Computed values

With TASK, we obtain for interstitial C near the interface of nitrided SiO2 on the polar faces of 4H-SiC (0.6 Å into the amorphous SiO2 from interface 2, the C face, (000-1), of 4H-SiC against nitrided SiO2, bonded to 1 C + 1 O at charge +2, bonded to 1 C + 1 O + 1 Si at charge -2) (remark: one site in one model; includes a wider rearrangement of the stack; the same calculation in HSE06 missed its lab check) an ε(+2/0) − E_VBM, 4H-SiC of 0.10 eV.